Simulation summary

compound & system & functional & remark & (2+/+) double donor level above the valence band [eV] & (2+/+) double donor level below the conduction band [eV] \\
\hline
4H-SiC & N–C defect pair (N$_{\mathrm{i}}$–C$_{\mathrm{Si}}$) & HSE06 & C_Si–N_i(+2) can rearrange into a lower defect; the host may rearrange around C_Si–N_i(+2); C_Si–N_i(+1) can rearrange into a lower defect; the host may rearrange around C_Si–N_i(+1); C_Si–N_i can rearrange into a lower defect & 0.97 & 2.17 \\